DFT-r2SCAN run on orthorhombic PdTi martensite, uniaxial strain ε = -1% along [001] finished: d_max from Ti to its first coordination shell = 3.024 Å, strain averaged over the two transverse directions = 0.323 %
DFT-PBEsol run on orthorhombic Ti₂PbBaO₆ in Amm2, No. 38, under an applied pressure of 20 GPa finished: d_max from Ti to its first coordination shell = 1.933 Å, dilatation ΔV/V = -10.04 %
DFT-r2SCAN run on orthorhombic Ta₂TiZrN₄ in Pmm2, No. 25, (001) in-plane biaxial strain of +1% finished: d_max from Ti to its first coordination shell = 2.245 Å, strain component in the direction normal to (001) = -0.575 %